DFT results

otherwise H-covered Si(001)-2×1, band of the umbrella of SiH3 bonded to Ge (mixed with the umbrella of SiH3 bonded to Si; one mode per cell) at the reacting site after the step Si2H6(g) → SiH3* + SiH3* (at the two atoms of one dimer (bare Si and bare Ge)), 2.4 nm² cell | GGA-PBEsol (remark: the product may have lower forms) | harmonic normal-mode frequency: 794 cm⁻¹
beta-silicon nitride [P6_3/m], Si self-interstitial (Si_i), charge +3, Cs symmetry, local vibrational mode: the highest of 2 found about its light atoms, mostly of atoms other than the defect's Si, in a phonon gap | RPBE at r²SCAN's lattice (remark: its lab check passed, but had no case like this; further local modes may be missing; may lie within the host's longitudinal optical band) | mode frequency (harmonic): 774 cm⁻¹
alpha-Al2O3 [R-3c], C on Al's site next to Ca on Al's site, charge 0, C1 symmetry, local vibrational mode: the 3rd highest of 3, mostly of atoms other than the defect's C | PBEsol at r²SCAN's lattice (remark: its lab check passed, but had no case like this) | mode frequency (harmonic): 1057 cm⁻¹
adsorbate-free Ru(0001), band of the symmetric N-H stretch of NH2 bonded to N and Ru (one mode per cell) at the reacting site after the step N2H4 → NHNH2* + H* (N2H4 dissociates at a bond to H), 1.0 nm² supercell | GGA-PBEsol (remark: such values missed their lab check in r2SCAN+rVV10; the product may have lower forms) | harmonic normal-mode frequency: 3254 cm⁻¹
wurtzite gallium nitride, O substituting for N paired with H at an interstitial site (O_N–H_i), charge 0, Cs symmetry, local vibrational mode: the 4th highest of 4, in a phonon gap | r2SCAN meta-GGA (remark: its lab check passed, but had no case like this) | mode frequency (harmonic): 434 cm⁻¹ | harmonic vibrational frequency of the deuterated defect (H → D): 427 cm⁻¹ | ω_harm (¹⁶O→¹⁸O at defect O): 416 cm⁻¹
amorphous SiO2 with 4.1 OH per nm², band of the umbrella of CH3 bonded to O (2 modes per cell) at the reacting site after the step O-H* + SiPh(OMe)3 → O-SiPh(OMe)2* + MeOH, 1.5 nm² cell | rev-vdW-DF2 (remark: such values missed their lab check in r2SCAN+rVV10; one small patch, and a learned potential made the glass; the product may have lower forms) | ω_harm (intensity-weighted mean): 1430 cm⁻¹
β-Ga2O3 [C2/m], Mg on Ga's site next to interstitial H, charge 0, at a 6-fold site of Ga, C1 symmetry, local vibrational mode: the highest of 2, mainly a stretch of O-H | RPBE at r²SCAN's lattice (remark: rough, as the stretch pulls hard on its neighbours) | mode frequency (harmonic): 3234 cm⁻¹
otherwise H-covered Ge(110), gain peak (mostly the Ge-H stretch of GeH bonded to three Ge; the lower in wavenumber of 2 such) in the infrared difference spectrum (after less before, reacting groups only, field normal to the surface, 20 cm-1 line width) of the step H2S(g) → SH* + H* (at two bonded surface atoms (bare Ge and bare Ge)), 1.4 nm² cell | r²SCAN+rVV10 (remark: the product may have lower forms) | harmonic normal-mode frequency: 2058 cm⁻¹
4H-silicon carbide, Ti substituting for Si paired with N at an interstitial site (Ti_Si–N_i), 4H polytype, charge -1, Cs symmetry, local vibrational mode: the 3rd highest of 4, mostly of atoms other than the defect's N | PBEsol at r²SCAN's lattice | mode frequency (harmonic): 988 cm⁻¹
hydroxylated m-HfO2(-111) with 2.3 terminal and 2.3 bridging OH groups per nm², gain peak (mostly the antisymmetric C-F stretch of CF bonded to C and two F; the lower in wavenumber of 2 such) in the infrared difference spectrum (after less before, reacting groups only, field normal to the surface, 20 cm-1 line width) of the step OH* + CF3COOH → O2CCF3* + H2O, 1.3 nm² supercell | r²SCAN+rVV10 (remark: such values missed their lab check in r2SCAN+rVV10; the product may have lower forms) | harmonic normal-mode frequency: 1133 cm⁻¹
otherwise H-terminated Si0.5Ge0.5(001)-(2×1), band of the rock of SiH3 bonded to Si (mixed with the motion of the slab's own bonds; 4 modes per cell) at the reacting site after the step Si2H6(g) → SiH3* + SiH3* (at the two atoms of one dimer (bare Si and bare Si)), 2.5 nm² supercell | GGA-PBEsol (remark: the product may have lower forms) | ω_harm (intensity-weighted mean): 488 cm⁻¹
bare AlN(10-10), band of the Mo-O stretch of O bonded to Mo (one mode per cell) at the reacting site after the step MoO2Cl2 → MoO2Cl* + Cl*, 0.9 nm² cell | rev-vdW-DF2 (remark: the product may have lower forms) | harmonic normal-mode frequency: 989 cm⁻¹